Within PBE, Va_Nb[0] in TaNb2N3 (P-6m2) (24 atoms per supercell, pure elements as reference) is found to have a formation enthalpy of 3.69 eV. Sn_Ti (site 2 of 2) in ordered Hf0.25Ti0.75N (R-3m) (substituted fraction x = 1/12) was studied in PBE, where its unit-cell parameter a equals 3.100 Å, its c-axis lattice parameter equals 29.96 Å, its average bond length at the dopant site (6 nearest neighbors) equals 2.190 Å and its relative change in mean atomic volume equals 2.331 %. TiSn3O8 (R-3) was studied in PBE (remark: doubtful: it includes the strain energy of another functional's geometry), where its E_form equals -1.84 eV per atom. Within MACE-MPA-0 (machine-learned potential), InPb3Al8 (P-3m1) is found to have an E_form of 0.24 eV per atom. Within MACE-MPA-0 (machine-learned potential), the (010) surface of CaHfSi2 (Amm2) (8.0 Å film) is found to have a surface energy γ of 1.36 J m⁻². IrCu5Al4 (C2/m) was studied in PET-OMat-S (machine-learned potential), where its cell volume per atom equals 14.0 Å^3/atom. Within PBEsol, GdScO3 (Pnma) is found to have a maximum local spin moment of 6.774 μB. Within PBE0@PBE, the (11-20) face of BaMg2P2 (P-3m1) (8.8 Å slab) is found to have a calculated lowest direct band-gap energy E_dir of 2.851 eV. The (11-20) face of ordered In0.5Ga0.5Sb (P3m1) (6.7 Å slab) was studied in PBE, where its electron affinity equals 4.38 eV. Rb2SnI6 (Fm-3m) was studied in PBEsol+D3(BJ) (remark: doubtful: the run may have ended in a false, metastable or unconverged electronic or spin state), where its G_VRH equals 5.79 GPa, its Young's modulus (Voigt–Reuss–Hill average) equals 16.08 GPa, its elastic stiffness c11 equals 25.68 GPa, its elastic stiffness c12 equals 23.74 GPa and its ν (Hill average) equals 0.390. Within PBE+D3(BJ), Va_O[0] in Ge2CO2 (I-4m2) (25 atoms per supercell, pure elements as reference) is found to have a formation enthalpy of 3.46 eV. Sc2NiAl3 (P-3m1) was studied in PET-OMat-S (machine-learned potential) (remark: doubtful: the cell and its end members may not have kept one structure), where its ΔH_mix relative to ScAl (Pm-3m) and NiAl (Pm-3m) equals 143.2 meV per atom.